{"compound": "Ni4SiGeO8", "space_group": "F-43m", "system": "(001) biaxial strain, ε_∥ = -4.5%, ε_⊥ = 0", "method": "DFT (PBE)", "nearest-neighbor distance averaged over all atoms [angstrom]": 1.780, "shortest O–X distance (X in the first shell) [angstrom]": 1.642, "maximum distance from O to its first-shell neighbors [angstrom]": 1.762}
{"compound": "KMgSb", "space_group": "P4/nmm", "system": "using the KMgBi cell parameters", "method": "DFT (PBEsol)", "nearest-neighbor distance averaged over all atoms [angstrom]": 3.178, "average distance from the Sb site to its 4 nearest neighbors [angstrom]": 2.937}
{"compound": "Cd4Te3Se", "space_group": "P-43m", "system": "(111) biaxial strain, ε_∥ = +3%, ε_⊥ = 0", "method": "DFT (LDA)", "nearest-neighbor distance averaged over all atoms [angstrom]": 2.739, "shortest Se–X distance (X in the first shell) [angstrom]": 2.686, "maximum distance from Se to its first-shell neighbors [angstrom]": 2.703}
{"compound": "TiVGe2Si2", "space_group": "F222", "system": "shear strain of +3.38% between the [001] and [100] directions", "method": "DFT (PBEsol)", "nearest-neighbor distance averaged over all atoms [angstrom]": 2.524, "shortest Si–X distance (X in the first shell) [angstrom]": 2.514, "maximum distance from Si to its first-shell neighbors [angstrom]": 2.764}
{"compound": "C14 NbMn2", "system": "-1.5% [11-20] uniaxial strain, lateral dimensions fixed", "method": "DFT (PBE)", "nearest-neighbor distance averaged over all atoms [angstrom]": 2.488, "shortest Mn–X distance (X in the first shell) [angstrom]": 2.299, "maximum distance from Mn to its first-shell neighbors [angstrom]": 2.459}
{"compound": "A15 trimolybdenum silicide", "space_group": "Pm-3n", "system": "(110) biaxial strain, ε_∥ = -3%, ε_⊥ = 0", "method": "DFT (PBE)", "nearest-neighbor distance averaged over all atoms [angstrom]": 2.468, "shortest Mo–X distance (X in the first shell) [angstrom]": 2.378, "maximum distance from Mo to its first-shell neighbors [angstrom]": 2.977}
{"compound": "Fe3NiB2", "space_group": "Fmm2", "system": "+3.38% shear strain between [001] and [100]", "method": "DFT (PBEsol)", "nearest-neighbor distance averaged over all atoms [angstrom]": 2.114, "shortest Ni–X distance (X in the first shell) [angstrom]": 2.127, "maximum distance from Ni to its first-shell neighbors [angstrom]": 2.699}
{"compound": "MgZnHf2O6", "space_group": "R3", "method": "DFT (LDA)", "remark": "doubtful", "nearest-neighbor distance averaged over all atoms [angstrom]": 2.013, "unit cell dimension c [angstrom]": 13.86, "average distance from the Hf site to its 6 nearest neighbors [angstrom]": 2.071}
{"compound": "barium zirconium sulfide", "space_group": "P63/mmc", "system": "using the BaZrSe3 cell parameters", "method": "DFT (PBE)", "nearest-neighbor distance averaged over all atoms [angstrom]": 2.795, "average distance from the S site to its 2 nearest neighbors [angstrom]": 2.590}
{"compound": "LaPdIn2", "space_group": "Cmmm", "system": "using the LaNiIn2 cell parameters", "method": "DFT (PBEsol)", "nearest-neighbor distance averaged over all atoms [angstrom]": 2.762, "average distance from the Pd site to its 6 nearest neighbors [angstrom]": 2.661}
{"compound": "InScN2", "space_group": "Cm", "system": "using the InGaN2 cell parameters", "method": "DFT (PBEsol)", "nearest-neighbor distance averaged over all atoms [angstrom]": 2.033, "average distance from the Sc site to its 4 nearest neighbors [angstrom]": 2.021}
{"compound": "cubic sodium molybdate", "system": "+1% [001] uniaxial strain, lateral dimensions fixed", "method": "DFT (r2SCAN)", "nearest-neighbor distance averaged over all atoms [angstrom]": 1.948, "shortest Na–X distance (X in the first shell) [angstrom]": 2.383, "maximum distance from Na to its first-shell neighbors [angstrom]": 2.411}
{"compound": "NbW2S3Se3", "system": "2D sheet", "method": "DFT (PBEsol)", "nearest-neighbor distance averaged over all atoms [angstrom]": 2.449, "distance between the outermost atomic planes [angstrom]": 3.207, "unit-cell parameter a [angstrom]": 5.668, "average distance from the Nb site to its 6 nearest neighbors [angstrom]": 2.508}
{"compound": "Na3Ag2Cl5", "space_group": "C2/m", "system": "+1.5% [001] uniaxial strain, lateral dimensions fixed", "method": "DFT (PBE)", "nearest-neighbor distance averaged over all atoms [angstrom]": 2.827, "shortest Ag–X distance (X in the first shell) [angstrom]": 2.826, "maximum distance from Ag to its first-shell neighbors [angstrom]": 2.830}
{"compound": "BN", "system": "sheet, +2.4% uniaxial strain along a shortest lattice vector", "method": "DFT (PBE)", "nearest-neighbor distance averaged over all atoms [angstrom]": 1.450, "distance between the outermost atomic planes [angstrom]": 0.000, "shortest B–X distance (X in the first shell) [angstrom]": 1.450, "maximum distance from B to its first-shell neighbors [angstrom]": 1.471, "in-plane transverse strain [%]": -0.518}
{"compound": "LaBiAl2O6", "space_group": "R32", "system": "using the LaBiFe2O6 cell parameters", "method": "DFT (PBEsol)", "nearest-neighbor distance averaged over all atoms [angstrom]": 2.040, "average distance from the Al site to its 6 nearest neighbors [angstrom]": 1.943}
{"compound": "Sr2ScRuO6", "space_group": "R-3", "system": "using the Sr2LaRuO6 cell parameters", "method": "DFT (PBE)", "nearest-neighbor distance averaged over all atoms [angstrom]": 2.205, "average distance from the Sc site to its 6 nearest neighbors [angstrom]": 2.220}
{"compound": "yttrium orthoferrite", "space_group": "Pm-3m", "system": "using the YAlO3 cell parameters", "method": "DFT (PBE)", "nearest-neighbor distance averaged over all atoms [angstrom]": 2.013, "average distance from the Fe site to its 6 nearest neighbors [angstrom]": 1.859}
{"compound": "Pb2TiRuO6", "space_group": "Pmm2", "system": "(001) biaxial strain, ε_∥ = +1.6%, ε_⊥ = 0", "method": "DFT (PBE)", "nearest-neighbor distance averaged over all atoms [angstrom]": 2.070, "shortest Pb–X distance (X in the first shell) [angstrom]": 2.549, "maximum distance from Pb to its first-shell neighbors [angstrom]": 3.171}
{"compound": "CuSbS2", "space_group": "Pnma", "system": "+5.4% shear strain between [100] and [001]", "method": "DFT (PBEsol)", "nearest-neighbor distance averaged over all atoms [angstrom]": 2.322, "shortest S–X distance (X in the first shell) [angstrom]": 2.256, "maximum distance from S to its first-shell neighbors [angstrom]": 2.490}
{"compound": "tetradymite-type Sb2SeTe2", "system": "shear strain of +2.25% between the [11-20] and [0001] directions", "method": "PBE+D3(BJ)", "nearest-neighbor distance averaged over all atoms [angstrom]": 2.979, "shortest Te–X distance (X in the first shell) [angstrom]": 2.978, "maximum distance from Te to its first-shell neighbors [angstrom]": 2.990}
{"compound": "SiGe", "space_group": "P3m1", "system": "+1% [1-100] uniaxial strain, lateral dimensions fixed", "method": "DFT (LDA)", "nearest-neighbor distance averaged over all atoms [angstrom]": 2.380, "shortest Ge–X distance (X in the first shell) [angstrom]": 2.383, "maximum distance from Ge to its first-shell neighbors [angstrom]": 2.448}
{"compound": "24R-silicon carbide", "system": "+1.5% [0001] uniaxial strain, lateral dimensions fixed", "method": "DFT (LDA)", "nearest-neighbor distance averaged over all atoms [angstrom]": 1.884, "shortest Si–X distance (X in the first shell) [angstrom]": 1.883, "maximum distance from Si to its first-shell neighbors [angstrom]": 1.907}
{"compound": "NbTa", "space_group": "Cmmm", "system": "on the lattice of NbMo", "method": "DFT (PBE)", "nearest-neighbor distance averaged over all atoms [angstrom]": 2.778, "average distance from the Ta site to its 8 nearest neighbors [angstrom]": 2.792}